Zn2CdS3 (P31m, No. 157), (10-10) slab, film 5.8 angstroms in thickness by hybrid DFT (HSE06) → specific surface energy 0.42 J m-2